Computed values

Within r²SCAN, an O atom (bonded to 1 In, 1 Ga and 1 Zn; 2.68 Å from the defect) at an O vacancy holding two H (charge 0; as two H on metals; the missing O was bonded to 2 Ga and 2 Zn; nearest metals Ga at 1.8 Å, Zn at 2.1 Å, Ga at 2.7 Å, Zn at 2.7 Å and Zn at 3.6 Å) in reduced-density amorphous InGaZnO4 (ρ = 5.24 g cm⁻³) (remark: such values missed their lab check; a learned potential made the glass; includes a lasting rearrangement of the glass) is found to have a quadrupole coupling C_Q of ¹⁷O of 5.39 MHz and a field-gradient asymmetry η of 0.55. An O atom (bonded to 3 Ga; 3.75 Å from the defect) at interstitial H (charge -1; as a hydroxyl; nearest metals Ga at 2.5 Å, Ga at 2.5 Å, Ga at 2.6 Å, Ga at 2.7 Å and Ga at 2.7 Å) in amorphous Ga2O3 was studied in HSE06 on r2SCAN geometries (remark: such values missed their lab check; a learned potential made the glass; metals trap two of the electrons, and in HSE06 such forms are almost never as stable as charge +1; includes a lasting rearrangement of the glass), where its quadrupole coupling C_Q of ¹⁷O equals 6.19 MHz. Within LAK on r2SCAN geometries, an O atom (bonded to 1 Ga and 2 Zn at 1.79 to 1.92 Å) in amorphous In-Ga-Zn-O (In:Ga:Zn = 1:3:2) (defect-free, quenched sample 3) (remark: such values missed their lab check; a learned potential made the glass) is found to have a quadrupole coupling C_Q of ¹⁷O of 4.14 MHz. An O atom (bonded to 2 In and 1 Zn; 3.67 Å from the defect) at interstitial H (charge -1; as H on metal; nearest metals In at 1.9 Å, In at 2.0 Å, Ga at 2.8 Å, In at 3.0 Å and In at 3.1 Å) in amorphous In-Ga-Zn oxide (In:Ga:Zn = 4:1:1) was studied in r²SCAN (remark: such values missed their lab check; a learned potential made the glass; usually not the lowest form at this charge), where its quadrupole coupling C_Q of ¹⁷O equals 5.40 MHz and its field-gradient asymmetry η equals 0.66.